Computed values

Compound	Space group	Functional	Interband ε2 (3 eV)	Interband ε2 (5 eV)
rhombohedral Zn2Au4ScLa	R-3m, rhombohedral	r²SCAN	8.5	7.7